r2SCAN predicts that the (010) surface of CoCu7 [P21/m] (6.2 Å film) (remark: doubtful) has a vacuum work function of 4.4 eV.
PBEsol predicts that a (101̄0)-oriented film of Au₅Al (film thickness ca. 13 Å, Miller–Bravais indices {11-20} in the underlying hexagonal lattice) (remark: doubtful) has a vacuum work function of 5.0 eV.
HSEsol gives the La₂IrPd(110) surface [P4/mmm, No. 123] (thickness t = 5.0 Å) a vacuum work function of 2.6 eV.
AM05 gives the Ti₄TaAl₅(101) surface [P4/mmm, No. 123] (thickness t = 8.3 Å) a vacuum work function of 3.4 eV.